Simulation summary

Calculations on an O atom (bonded to 3 In; 3.72 Å from the defect) at interstitial H (charge -1; as a hydroxyl; nearest metals Zn at 2.4 Å, Zn at 2.4 Å, Ga at 2.5 Å, In at 2.9 Å and Ga at 2.9 Å) in reduced-density amorphous InGaZnO4 (ρ = 5.53 g cm⁻³) with r2SCAN (remark: not checked against measurements; a learned potential made the glass; metals trap two of the electrons, and in HSE06 such forms are almost never as stable as charge +1; includes a lasting rearrangement of the glass; without the cell's charged background, about 0.2 eV higher per unit of positive charge; with the core hole its sign may differ) yield an initial-state ΔBE(O 1s) vs. the O mean in the defect-free film of -0.38 eV and a ΔEB(O 1s, initial state) with respect to the same site in the defect-free cell of 0.03 eV.